First-principles data

AlN(10-10), with one NH2 on each top Al and one H on each top N, surface N atom (bonded to 3 Al, and to Al of the adsorbate; 1.8 Å below the adsorbate-free surface's top heavy atom) beside the adsorbed product of the step N-AlMe(OiPr)* + N2H4 → N-Al(OiPr)(NHNH2)* + CH4 (earlier: AlMe2(OiPr) monomer binds at N-H and loses Me as CH4), coverage 1.08 per nm²
functional: r2SCAN+rVV10
remark: the product may have lower forms
shortest bond length N-Al: 1.85 Å
longest bond length N-Al: 1.87 Å
bond length N-Al (to the adsorbate): 1.94 Å